We ran TASK on Sc₅AgS₈ (space group F4̄3m, no. 216) and found that its hole mass (harmonic mean over directions) is 0.922 m_e.
When Ga₂BAlN₃As (space group Pm, no. 6) is calculated with r2SCAN-L, the hole mass (harmonic mean over directions) is 0.357 m_e.
When KAgO₂ (space group C2/m, no. 12) is calculated with SCAN, the hole mass (harmonic mean over directions) is 1.748 m_e.
When Ba₂ZnO₂Br₂ (space group C2/m, no. 12) is calculated with r2SCAN+D3(BJ)-ATM (remark: doubtful), the hole mass (harmonic mean over directions) is 2.971 m_e.
We ran DFT (r2SCAN) on Sc₄La₃GaO₁₂ (space group P1̄, no. 2) and found that its hole mass (harmonic mean over directions) is 1.685 m_e.
We ran vdW-DF-cx on KZrO3 (space group C2/m) (remark: doubtful) and found that its hole mass (harmonic mean over directions) is 3.229 m_e.
When Li2TlAsSe4 (space group I-42m) is calculated with DFT (r2SCAN), the hole mass (harmonic mean over directions) is 0.486 m_e.
When BaCdSnO₄ (space group Pmc2₁, no. 26) is calculated with AM05, the hole mass (harmonic mean over directions) is 2.636 m_e.